| Formula | Case | Theory | Remark | ΔE_f for charge 0 relative to the neutral site as built [eV] |
|---|---|---|---|---|
| a regular Si atom (as a self-trapping site) near the interface of SiO2 on Si(001) (model 2) | 2.2 Å into the amorphous SiO2 from interface 2, at a site bonded to 4 O, Fermi level at the VBM of Si | DFT (r2SCAN) | one site in one model; not checked against measurements | 0.00 |